First-principles data

- rhombohedral gallium oxide (Ga₂O₃) (R-3c, rhombohedral), in the Sc₂O₃ lattice: PBE (remark: doubtful) static εr 45.6; vs expt.: unstrained Ga2O3 (β, monoclinic, C2/m): static permittivity 10
- tetragonal HfSi₅N₈ (I-4, tetragonal): LDA static εr 13.9